First-principles data

- Mg₃Al [Pm3̄m, #221]: rSCAN (remark: doubtful) ⟨vF⟩ 10.31 10⁵ m/s
- MoAu₂Cu [P4mm, #99]: DFT-HSE06 (remark: doubtful) ⟨vF⟩ 4.488 10⁵ m/s
- BaPtCuZn [R3m, #160]: DFT-r2SCAN (remark: doubtful) ⟨vF⟩ 4.946 10⁵ m/s
- VPt₃ [Pm3̄m, #221], [001] axis strained uniaxially by +1.5%: DFT-PBEsol (remark: doubtful) ⟨vF⟩ 2.476 10⁵ m/s